Task: estimate the DFT (PBE) result for HgSbTe2 (11-20) in P-6m2, hexagonal (10.3 Å film).
Answer: mean NN distance 2.884 Å, film thickness (nucleus to nucleus) 6.541 Å and shortest interatomic contact 2.778 Å

Task: estimate the DFT (PBEsol) result for a neutral V_Si center in MoSiC2 in P63mc, hexagonal (32-atom cell, from the pure elements).
Answer: energy of formation 4.3 eV

Q: What does rev-vdW-DF2 give for a neutral H interstitial in MoTaS4 in P-6m2 (24-atom cell, from the pure elements)?
A: The energy of formation is -0.4 eV.

Q: What does r2SCAN+rVV10 give for an I_Se center in Se in P3121, trigonal (1 in 27) (remark: doubtful: it includes the strain energy of another functional's geometry)?
A: The substitution energy is 0.9 eV.

Task: estimate the DFT (PBE) result for a (110) thin film of CoSi2 (about 10 Å thick, with W for the outermost Co).
Answer: computed band gap 0.0 eV

Q: What does DFT (PBE) give for CsRbLu2Se4 (010) in C2/m, monoclinic (10.4 Å film)?
A: The valence band maximum below the vacuum level is 4.0 eV.

Task: estimate the DFT (PBEsol) result for monoclinic LaTaO4 (001) (3.8 Å film).
Answer: γ_surf 0.8 J m-2

Q: What does PET-OMat-S (machine-learned potential) give for AlBN2 in R3m, rhombohedral?
A: The formation energy is -1.0 eV per atom.